Computed values

1. CdSeTe4Zn4 in R3m, -1.2% biaxial strain parallel to (10-10): Stillinger-Weber (force field) energy relative to the unstrained cell 2.245 meV/atom, mean in-plane stress, positive in tension -1.080 GPa
2. CdMgS2 in Pmn21, +2.4% uniaxial strain along [001]: r2SCAN energy relative to the unstrained cell 1.331 meV/atom, uniaxial stress, positive in tension 0.775 GPa
3. AlGaPSb in Pmm2, +2% biaxial strain parallel to (010): r2SCAN energy relative to the unstrained cell 8.623 meV/atom, mean in-plane stress, positive in tension 2.782 GPa
4. Hf2SSe5Sn in P3m1, ε_[11-20] = +0.8%, uniaxial: PET-OMAD-S+D3(BJ) (machine-learned potential) energy relative to the unstrained cell 0.462 meV/atom, uniaxial stress, positive in tension 0.819 GPa
5. Cu3Sc3Se8Si in P-4, -1.2% biaxial strain parallel to (001): PET-OMAD-S (machine-learned potential) energy relative to the unstrained cell 0.540 meV/atom, mean in-plane stress, positive in tension -0.281 GPa
6. Rb2PdOSe in Imm2, +5.4% shear strain between [010] and [001]: rev-vdW-DF2 energy relative to the unstrained cell 1.699 meV/atom, shear stress 0.367 GPa
7. Cs2K3NaH4F2 in C2, +1.5% biaxial strain in the (001) plane: r2SCAN energy relative to the unstrained cell 0.976 meV/atom, mean in-plane stress, positive in tension 0.435 GPa
8. BIn2P3 in I-4m2, ε_[001] = -1.5%, uniaxial: TPSS energy relative to the unstrained cell 1.586 meV/atom, uniaxial stress, positive in tension -1.524 GPa